Computed values

We ran RPBE ΔSCF on r2SCAN+rVV10 geometries on a surface Ti atom (bonded to H and 8 Si, and to C and Ga of the adsorbate; 0.1 Å above the adsorbate-free surface's top heavy atom) beside intact adsorbed GaEt3 on bare C54-TiSi2(001) (coverage 0.64 per nm²) (remark: its lab check passed, but had no case like this; the thin slab distorts; the surface is metastable, as it has a lower form; at best metastable, as a reacted form is lower) and found that its XPS chemical shift of Ti 2p3/2 from the substrate component is 0.66 eV.
When a surface Ti atom (bonded to 5 N, and to F of the adsorbate; 0.1 Å above the adsorbate-free surface's top heavy atom) beside reacted HF (split into F (on Ti) and H (on Ti)) on bare TiN(100) (coverage 0.86 per nm²) is calculated with r2SCAN ΔSCF on r2SCAN+rVV10 geometries (remark: its lab check passed, but had no case like this; other products may be lower), the XPS chemical shift of Ti 2p3/2 from the substrate component is 0.93 eV, the initial-state contribution to the Ti 2p3/2 core-level shift relative to the substrate peak is 0.87 eV and the core-hole screening contribution to the Ti 2p3/2 BE shift relative to the substrate signal is 0.06 eV.
When a surface Ti atom (bonded to 5 O, and to O of the adsorbate; 0.7 Å below the adsorbate-free surface's top heavy atom) beside intact adsorbed HCOOH on clean (101)-oriented anatase-type TiO₂ surface (at a coverage of 0.86/nm²) is calculated with r2SCAN ΔSCF on r2SCAN+rVV10 geometries (remark: less sure for a transition metal in a compound), the XPS chemical shift of Ti 2p3/2 from the substrate component is 0.14 eV, the initial-state contribution to the Ti 2p3/2 core-level shift relative to the substrate peak is -0.05 eV and the core-hole screening contribution to the Ti 2p3/2 BE shift relative to the substrate signal is 0.19 eV.
We ran r2SCAN ΔSCF on r2SCAN+rVV10 geometries on a Ti atom (bonded to 4 I, and to 3 O of the surface) of intact adsorbed TiI4 on hydroxyl-covered (0001) face of alpha-Al₂O₃ bearing 15.3 bridged OH groups per square nanometre (at a coverage of 0.73/nm²) (remark: not checked against measurements; less sure, as electrons probably drifted into a level that the hole pulls down; less sure for a transition metal in a compound) and found that its core-level Ti 2p3/2 binding-energy shift (relative to Ti bonded to 4 I in gaseous titanium tetraiodide) is -1.84 eV and its final-state (screening) part of the Ti 2p3/2 shift (relative to Ti bonded to 4 I in gaseous titanium tetraiodide) is -1.18 eV.